DFT results

At the SevenNet-0 (machine-learned potential) level, CrB$_{4}$ (Immm) shows an energy of formation of -0.37 eV per atom. According to HSE, the (100) face of alpha-cristobalite GeO$_{2}$ (P4$_{1}$2$_{1}$2) (9.9 Å film) has an ionization potential of 9.67 eV. At the HSE level, the (0001) face of beta-Si$_{3}$N$_{4}$ (4.4 Å film) shows a calculated band gap of 2.51 eV. As measured, bulk Si3N4 (amorphous) has a band gap of 5.0 eV (stoichiometric). At the GGA-PBE level, a neutral Ti vacancy (VTi) in ordered Hf$_{0.5}$Ti$_{0.5}$Si$_{2}$ (Amm2) (30-atom cell) shows a mean outward shift of the defect site's first shell of neighbours of -0.094 Å and a largest shift of a host atom of 0.158 Å. According to LAK, MgCdSn2O6 (Cm) (remark: doubtful: it includes the strain energy of another functional's geometry) has an energy of mixing from CdSnO3 and MgSnO3 in the C2/m structure of 16.85 meV/atom. At the r²SCAN level, a two-dimensional (2D) nanosheet of MoSeTe (P6$_{3}$mc) (3 layers) (remark: doubtful) shows an ionization potential of 5.67 eV. At the optB86b-vdW level, a sheet of In3GaSe3S shows an electron affinity of 4.67 eV. According to GGA-PBEsol, the (010) face of MgAl$_{4}$ (P-1) (18.8 Å film) has a density of states within about 0.2 eV of the Fermi level of 0.406 states/eV per atom.